Calculated properties

[LAK] GeSi3O8 (C2, #5) (remark: doubtful: it includes the strain energy of another functional's geometry): formation energy = -2.8 eV/atom
[PBEsol] Ba3VMnO8 (R3m, #160): formation energy = -2.7 eV/atom